DFT results

## Ag2In2SeS3 in C2
HSE06 + SOC results
intrinsic conductivity normalised by the scattering time τ along the axis of highest σ at 900 K: 0.0012 ×10¹⁸ per Ω m s
undoped electrical conductivity normalised by relaxation time τ (second principal axis, 900 K): 0.0012 ×10¹⁸ per Ω m s
undoped electrical conductivity over relaxation time along the third principal axis at 900 K: 0.0011 ×10¹⁸ per Ω m s

## monoclinic BaCaCoN$_{2}$ in C2/m
r2SCAN and HSE06 results
high-frequency relative permittivity: 6.64
lattice contribution to the permittivity ε$_{latt}$: 12.7
refr. index: 2.58
optical birefringence: 0.551
R (below E$_{g}$): 0.194
electronic part of the polarisability (α$_{el}$): 14.9 Å³ per formula unit